Calculated properties

crystal	space group	case	functional	result
YLu2ScO6	R3	neutral Lu vacancy (site 1 of 2), 30-atom cell	r2SCAN	total spin moment m_s of the cell 3 Bohr magnetons; highest spin magnetic moment among all atomic sites 0.845 Bohr magnetons
monoclinic BaAgBiSe₃	P2₁/m	(0 1 0) facet, 4.3 Å film	HSE06	surface energy σ 0.35 J/m²